DFT results

Within HLE17, a (100)-oriented surface of MgCdS2 (space group P-4m2) (10.2 Å thin film) is found to have an electron affinity (EA) of 4.39 eV.
Within SCAN+rVV10, a (001)-oriented surface of PdSnS (space group P2_13) (6.1 Å thin film) is found to have an electron affinity (EA) of 4.54 eV.
A (100)-oriented film of BaGaAlTe4 (thickness t ≈ 8 Å (ordered-cell indices)) was studied in DFT-PBEsol, where its electron affinity (EA) equals 3.83 eV.
Within HSE12, a (010)-oriented surface of Sc2InN3 (space group Pmmn) (9.1 Å thin film) is found to have an electron affinity (EA) of 1.98 eV.
Within HISS+SOC, a (001)-oriented surface of Cs3H2F (space group Immm) (13.0 Å thin film) is found to have an electron affinity (EA) of 0.59 eV.
Within HSEsol, the (010) surface of MgZnSe2 (space group Pmc21) (21.3 Å film) is found to have an electron affinity (EA) of 3.63 eV.
A (11-20)-oriented surface of PbAl2ZrO6 (space group P-3m1) (5.2 Å thin film) was studied in DFT-PBEsol, where its electron affinity (EA) equals 2.92 eV.
An ultrathin sheet of CaI2 (space group R-3m) (1L nanosheet) was studied in PBEsol+D3(BJ), where its electron affinity (EA) equals 2.79 eV.
A (001)-oriented surface of Mg2GeO4 (space group Fddd) (8.1 Å thin film) was studied in DFT-HSE06, where its electron affinity (EA) equals 3.21 eV.
The (100) surface of YCuO3 (space group Pnma) (12.4 Å film) was studied in HSE12, where its electron affinity (EA) equals 4.93 eV.
A (11-20)-oriented surface of YScCS (space group P6_3mc) (8.9 Å thin film) was studied in DFT-HSE06, where its electron affinity (EA) equals 3.18 eV.
Within DFT-HSE06, the (10-10) surface of Sn2NiF6 (space group P-3) (5.1 Å film) is found to have an electron affinity (EA) of 3.34 eV.
An ultrathin sheet of GaSBr (space group Pmn2_1) (2-layer) was studied in HISS+SOC, where its electron affinity (EA) equals 3.81 eV.
A (110)-oriented surface of Ba2MgBi2 (space group Cmc2_1) (14.4 Å thin film) was studied in DFT (LDA), where its electron affinity (EA) equals 1.89 eV.
Within HISS, a (001)-oriented surface of anticotunnite Mg2Si (4.0 Å thin film) is found to have an electron affinity (EA) of 2.83 eV.
Within HISS+SOC, the (11-20) surface of SrCoO6At (space group P312) (5.2 Å film) is found to have an electron affinity (EA) of 4.70 eV.